Calculated properties

Calculations on an H atom in an interstitial position near the boundary between orthorhombic Hf<sub>0.5</sub>Zr<sub>0.5</sub>O<sub>2</sub>(100) and amorphous SiO<sub>2</sub> (depth 2.3 Å in o-Hf<sub>0.5</sub>Zr<sub>0.5</sub>O<sub>2</sub> (from interface 1), 1 O neighbours at q = +1, 1 Si neighbours at q = -1) with HSE06 (remark: one site in one model; shallow levels aren't counted; its depth differs with its charge) yield a preferred charge state with E<sub>F</sub> at the top of the valence band of orthorhombic Hf<sub>0.5</sub>Zr<sub>0.5</sub>O<sub>2</sub> of 1 e and a favoured charge state with the Fermi level at the conduction band edge of orthorhombic Hf<sub>0.5</sub>Zr<sub>0.5</sub>O<sub>2</sub> of -1 e.